DFT results

| Formula | Space group | System | Method | Remark | Result |
|---|---|---|---|---|---|
| K2NaSbCl6 | R3, rhombohedral | K-site Cs (Cs_K) (site 2 of 2), 1-in-8 replacement | PBEsol | - | substitution energy -0.19 eV |
| RuBC | Amm2, orthorhombic | - | vdW-DF3-opt1 | - | computed VBM–CBM gap 0.00 eV |
| BaSb3 | C2/m, monoclinic | Sb-site Bi (Bi_Sb) (3-fold site), 1-in-24 replacement | optB88-vdW | - | near-Fermi-level density of states (DOS, window half-width ≈ 0.4 eV) 0.203 states/eV per atom |
| Sc3RuCoAlGa3 | P-6 | - | PBEsol | - | near-Fermi-level density of states (DOS, window half-width ≈ 0.4 eV) 0.580 states/eV per atom; Sc3RuCoGa4–Sc3RuCoAl4 mixing energy (P-6 endmembers as reference) 30.36 meV/atom |
| InSb2S4F | - | As substituting for Sb (5-fold site) in a sheet, 1 in 8 | EV93 | doubtful | electron affinity χ 3.59 eV |
| ZrTaC2 | R-3m, rhombohedral | neutral C vacancy defect (Vac_C) (next to 6 Ta), 32-atom simulation cell, with respect to the elemental phases | PET-OMAD-S (machine-learned potential) | - | energy of formation 0.99 eV |
| MgHfPtPd | F-43m, cubic | neutral antisite Hf on the Pt sublattice (Hf_Pt), 32-atom simulation cell, with respect to the elemental phases | LDA | doubtful: it includes the strain energy of another functional's geometry | energy of formation 3.26 eV |
| K2NaBi | P6_3/mmc, hexagonal | (10-10) surface plane, thickness t = 14.8 Å | MS0 | - | computed VBM–CBM gap 0.00 eV |